Computed values

Q: What does optPBE-vdW give for Sn4PtS5Se5 (Cm) (remark: doubtful: it includes the strain energy of another functional's geometry)?
A: The energy of formation is -0.40 eV per atom.

Task: estimate the PET-OMat-S (machine-learned potential) result for orthorhombic BeCd2SeTe2 (#44).
Answer: energy of formation -0.44 eV per atom

Task: estimate the r²SCAN result for LiTiSi2O6 clinopyroxene (#15).
Answer: energy of formation -2.97 eV per atom

Q: What does MACE-MPA-0 (machine-learned potential) give for rhombohedral Ag6AsPO6 (#146)?
A: The energy of formation is -0.78 eV per atom.

Q: What does HSE06 give for tetragonal TiRh5Ga4 (#123) (remark: doubtful: it includes the strain energy of another functional's geometry)?
A: The energy of formation is -0.95 eV per atom.

Q: What does AM05 give for trigonal CaMg2P2O8 (#147) (remark: doubtful: it includes the strain energy of another functional's geometry)?
A: The energy of formation is -2.64 eV per atom.

Task: estimate the PBEsol result for trigonal tristrontium dibismuthide (#164).
Answer: energy of formation -0.91 eV per atom

Task: estimate the r²SCAN result for an ultrathin sheet of tetragonal Ni5SnSe2 (#139) (1L nanosheet) (remark: doubtful: it includes the strain energy of another functional's geometry).
Answer: energy of formation -0.26 eV per atom

Task: estimate the PBEsol result for MgAsTe2Br (C2/m).
Answer: energy of formation -0.59 eV per atom

Task: estimate the PBEsol result for cubic LaRhSi (#198).
Answer: energy of formation -0.96 eV per atom

Task: estimate the r²SCAN result for orthorhombic Pb4CdS5 (#71).
Answer: energy of formation -0.67 eV per atom

Q: What does PBEsol give for rhombohedral Co2Ni3 (#166)?
A: The energy of formation is 0.00 eV per atom.